{"compound": "Ti8Fe6IrPt", "space_group": "I4/mmm", "system": "-3% biaxial strain in the (110) plane", "method": "r2SCAN meta-GGA", "strain perpendicular to the (110) plane [%]": 3.370}
{"compound": "BaPt2P", "space_group": "I41/amd", "system": "+1.5% biaxial strain in the (110) plane", "method": "r2SCAN meta-GGA", "strain perpendicular to the (110) plane [%]": -2.200}
{"compound": "Sr3Ru2O7", "space_group": "I4/mmm", "system": "-1% biaxial strain in the (110) plane", "method": "r2SCAN meta-GGA", "strain perpendicular to the (110) plane [%]": 0.811}
{"compound": "AuCu2Li", "space_group": "I-4m2", "system": "+2.4% biaxial strain in the (110) plane", "method": "r2SCAN meta-GGA", "strain perpendicular to the (110) plane [%]": -1.554}
{"compound": "PbGeTe6", "space_group": "No. 123", "system": "ε_biax = +1.6% in the (110) plane", "method": "r2SCAN meta-GGA", "strain perpendicular to the (110) plane [%]": -2.013}
{"compound": "HfZr2Ag", "space_group": "P4/mmm", "system": "+1% biaxial strain in the (110) plane", "method": "r2SCAN meta-GGA", "strain perpendicular to the (110) plane [%]": -1.212}
{"compound": "Pd7V", "space_group": "No. 139", "system": "ε_biax = +1% in the (110) plane", "method": "r2SCAN meta-GGA", "strain perpendicular to the (110) plane [%]": -0.810}
{"compound": "Sn3U", "space_group": "No. 123", "system": "ε_biax = +4.5% in the (110) plane", "method": "DFT (PBEsol)", "strain perpendicular to the (110) plane [%]": -2.299}